Simulation summary

Pd2RhS4 in Imma was studied in r²SCAN, where its Pd–S nearest-neighbor distance equals 2.34 Å and its Rh–S nearest-neighbor distance equals 2.37 Å.
the Mn-Rh-Sn compound Mn2Rh3Sn in Cmmm, no. 65 was studied in r²SCAN, where its Mn–Rh nearest-neighbor distance equals 2.65 Å and its Rh–Sn nearest-neighbor distance equals 2.65 Å.
Within r²SCAN, orthorhombic NaClO4 in Cmcm, no. 63 is found to have a Cl–O nearest-neighbor distance of 1.45 Å and a Na–O nearest-neighbor distance of 2.37 Å.
Within r²SCAN, Li2HfTiRh2Ge2 in P-4m2 is found to have a Li–Ge nearest-neighbor distance of 2.59 Å, a Li–Ti nearest-neighbor distance of 2.59 Å, a Rh–Ge nearest-neighbor distance of 2.61 Å, a Ti–Rh nearest-neighbor distance of 2.61 Å and a Hf–Rh nearest-neighbor distance of 2.67 Å.
the calcium magnesium manganese oxide CaMg30MnO32 in P4/mmm, no. 123 was studied in r2SCAN+U, where its Mg–O nearest-neighbor distance equals 2.01 Å, its Mn–O nearest-neighbor distance equals 2.06 Å and its Ca–O nearest-neighbor distance equals 2.18 Å.
Within r2SCAN+rVV10, the potassium gold neptunium telluride KAuNpTe3 in Cmcm, no. 63 is found to have an Au–Te nearest-neighbor distance of 2.73 Å, a Np–Te nearest-neighbor distance of 3.06 Å and a K–Te nearest-neighbor distance of 3.55 Å.
K2Sc2Sb2O in I4/mmm, no. 139 was studied in r2SCAN+rVV10, where its Sc–O nearest-neighbor distance equals 2.24 Å, its Sc–Sb nearest-neighbor distance equals 3.00 Å and its K–O nearest-neighbor distance equals 3.23 Å.
NbAsSe3 in Pnma was studied in r2SCAN+rVV10, where its As–Se nearest-neighbor distance equals 2.42 Å and its Nb–Se nearest-neighbor distance equals 2.59 Å.